## AlN(10-10) fully covered with Al–NH₂ and N–H groups (one adsorbate per top-layer Al or N), those unreacted N-H bonds that were held in place (10 per cell) around the step N-H* + Hf(NMe2)4 → N-Hf(NMe2)3* + HNMe2, cell covering 0.9 square nanometres
finite-field PBEsol results
remark: not checked against measurements; each bond is taken as a local mode
summed infrared intensity of their stretches (before the step, field normal to the surface): 140 km/mol

## H-covered 3C-SiC(001)-2×1, those unreacted Si-H bonds that were held in place (14 per cell) around the step CH3(g) + H* → CH4(g) (at a surface Si atom), cell covering 1.5 square nanometres
finite-field PBEsol results
remark: not checked against measurements; the product may have lower forms; each bond is taken as a local mode
summed infrared intensity of their stretches (after the step, field normal to the surface): 138 km/mol

## otherwise hydrogen-terminated Ge(110) surface, those unreacted Ge-H bonds that were held in place (9 per cell) around the step SiH3CH3(g) → SiH2CH3* + H* (at two bonded surface atoms (bare Ge and bare Ge)), cell covering 1.4 square nanometres
finite-field PBEsol results
remark: not checked against measurements; the product may have lower forms; each bond is taken as a local mode
summed infrared intensity of their stretches (after the step, field normal to the surface): 115 km/mol

## otherwise hydrogen-terminated Si(110) surface, those unreacted Si-H bonds that were held in place (9 per cell) around the step GeH3* → GeH* + H2(g) (at two bonded surface atoms (Si-GeH3 and Si-H)), cell covering 1.3 square nanometres
finite-field PBEsol results
remark: not checked against measurements; the product may have lower forms; each bond is taken as a local mode
summed infrared intensity of their stretches (after the step, field normal to the surface): 51 km/mol

## a-SiO₂ (4.1 OH/nm²), those unreacted O-H bonds that were held in place (4 per cell) around the step O-H* + Si2Cl6 → O-Si(SiCl3)Cl2* + HCl (SiCl3 = trichlorosilyl), cell covering 1.5 square nanometres
finite-field PBEsol results
remark: not checked against measurements; one small patch, and a learned potential made the glass; the product may have lower forms; each bond is taken as a local mode
summed infrared intensity of their stretches (after the step, field normal to the surface): 39 km/mol